Calculated properties

1. 1T-NiTe$_{2}$ (P-3m1, trigonal), (10-10) surface, 16.6 Å thick film: WC (remark: doubtful) density of states within about 0.2 eV of the Fermi level 0.573 states/eV per atom
2. Nb1 O4 Ti1 (I-4m2, tetragonal), (100) surface, 7.9 Å thick film: optB86b-vdW+U (remark: doubtful) density of states within about 0.2 eV of the Fermi level 0.208 states/eV per atom
3. WC-type TaN, (11-20) surface, 7.3 Å thick film: PW91 density of states within about 0.2 eV of the Fermi level 0.517 states/eV per atom
4. In2 Ni1 (I4/mcm, tetragonal): PBE (remark: doubtful) density of states within about 0.2 eV of the Fermi level 0.461 states/eV per atom
5. Hf2Ti2NbN5 (Imm2), (010) surface, 6.6 Å film: r2SCAN density of states within about 0.2 eV of the Fermi level 0.419 states/eV per atom
6. PdHfO3 (R-3): PBE (remark: doubtful: the cell's symmetry or starting geometry may have kept it from a lower structure) density of states within about 0.2 eV of the Fermi level 1.082 states/eV per atom
7. Ca1 Fe2 P2 (I4/mmm, tetragonal), (101) surface, 3.6 Å thick film: r2SCAN (remark: doubtful) density of states within about 0.2 eV of the Fermi level 0.885 states/eV per atom
8. AlB2-type ZrB$_{2}$ (P6/mmm, hexagonal), (11-20) surface, 4.7 Å thick film: PBEsol density of states within about 0.2 eV of the Fermi level 0.374 states/eV per atom